Calculated properties

A Cl atom (bonded to 2 Zn of the surface) of reacted BCl3 (split into BCl2 (on O and Zn) and Cl (on Zn)) on bare wurtzite ZnO(10-10) (coverage 0.75 per nm²) was studied in HSE06 ΔSCF on r2SCAN+rVV10 geometries (remark: its lab check passed, but had no case like this; other products may be lower), where its Cl 2p3/2 BE (vs. E<sub>vac</sub> of the adsorbate-free surface, one-point calibration to experiment) equals 203.74 eV.
Within ωB97M-V//r2SCAN+rVV10, the etch step *TiCl3 + HCl(g) → *TiCl3-Cl + H (on 1 Cl) (HCl splitting its H-Cl bond; once the site has reacted with 3 HCl) on bare anatase TiO<sub>2</sub>(001) surface (surface area of 1.28 nm² per cell) (remark: not checked against measurements; a barrierless path may exist; a higher saddle may lie on the way; other bonds change too; the product isn't quite the equation's; the saddle covers only a later part of the step; the saddle covers only part of the step; the surface is metastable, as it has a lower form) is found to have a reverse reaction barrier of 0.42 eV.
the gas-phase protolysis Ir(acac)(cod) + (CH3)2NNH2 → Ir(CH3N(CH3)NH)(cod) + Hacac (Hacac: acetylacetone (enol), acac: acetylacetonate, cod: 1,5-cyclooctadiene) was studied in ωB97X-D3(BJ), where its R_Ir–O (reacting bond in reactant 1) equals 2.06 angstrom, its Mayer bond index for the Ir-O bond that reacts in the first reactant equals 0.87, its atomic charge of Ir in the first reactant from Hirshfeld population analysis equals 0.20 e, its H–N bond length (reacting bond, second reactant) equals 1.01 angstrom and its Mayer bond order of the reacting H-N bond in the second reactant equals 0.99.
TiO<sub>2</sub> (rutile, 16 f.u.) with Zn-for-Ti substitution (×1) and interstitial Zn (×1) (lowest-energy arrangement identified, zero stress, space group Cm (No. 8), axes of the ideal rutile cell with a ≤ b) was studied in r2SCAN+rVV10 (remark: not checked against measurements; the rutile cell can't hold a distortion that may lower it), where its a-axis length equals 4.600 angstrom, its b-axis lattice constant equals 4.693 angstrom, its lattice parameter c equals 2.950 angstrom, its formula-unit volume equals 31.85 Å³ and its maximum lattice angle deviation from 90° equals 0.5 °.